Computed values

compound & space group & method & largest shear thickness coupling k2 [%] & largest clamped film e31f [C/m²] & largest harvesting figure [GPa] \\
\hline
rhombohedral NiTi$_3$Sn$_2$(PO$_4$)$_6$ & R3, rhombohedral & r2SCAN+U and HSE06 & 1.2 & 0.22 & 0.43 \\
stannite-type CuZn$_2$GaS$_4$ & - & r2SCAN & 0.3 & 0.12 & 0.2 \\
cubic RuSeS & P2$_1$3, cubic & r2SCAN & 0.0 & 0.05 & 0.01 \\
InAlSb2 & R3m & r2SCAN+rVV10 and r2SCAN & 0.3 & 0.10 & 0.1 \\
rhombohedral BiAsTeSe$_2$ & R3m, rhombohedral & r2SCAN+rVV10 and r2SCAN & 2.9 & 0.54 & 0.69 \\
cubic LiZnSb & F$\bar{4}$3m, cubic & r2SCAN & 7.5 & 0.70 & 3.0 \\
wurtzite BeO & - & r2SCAN & 0.2 & 0.21 & 0.7 \\
monoclinic NiCoP$_2$O$_7$ & C2, monoclinic & r2SCAN+U and HSE06 & 7.4 & 1.03 & 9.7 \\
sodalite-type Li$_4$Be$_3$(PO$_4$)$_3$Cl & - & r2SCAN & 0.4 & 0.10 & 0.23 \\
tetragonal Zn$_2$SnGeP$_4$ & I$\bar{4}$, tetragonal & r2SCAN & 0.0 & 0.06 & 0 \\
Ga8As7P & F-43m & r2SCAN & 0.7 & 0.23 & 0.5 \\
trigonal FeCl$_3$ & P312, trigonal & r2SCAN+U+rVV10 and HSE06 & 0.0 & 0.00 & 0 \\
Zn2SnS4 & I-42m & r2SCAN & 1.1 & 0.22 & 0.59 \\
hexagonal Ba$_2$Ge$_5$Si$_3$O$_{18}$ & P$\bar{6}$, hexagonal & r2SCAN & 0.1 & 0.08 & 0.09 \\
monoclinic Sr$_3$TiMo$_2$O$_9$ & C2, monoclinic & r2SCAN+U and PBEsol+U & 0.7 & 0.26 & 0.19 \\
orthorhombic Sr$_2$MnGaO$_5$ & Ima2, orthorhombic & r2SCAN+U and HSE06 & 2.8 & 0.67 & 3.5 \\